DFT results

We ran DFT-r2SCAN on alpha-B6O (at p = 2 GPa) and found that its calculated band gap is 2.1 eV.
When 27R-SiC (space group R3m) is calculated with vdW-DF2, the calculated band gap is 2.5 eV. When SiC (2H, P63mc) is measured, the band gap is 3.3 eV.